{"formula": "Ba2LiAg3In2Ge2", "sg": "Pmm2", "xc": "DFT (LDA)", "remark": "doubtful: it includes the strain energy of another functional's geometry", "enthalpy of mixing ΔH_mix from the P-4m2 end members Ba2LiAg3In4 and Ba2LiAg3Ge4 [meV/atom]": 4.217}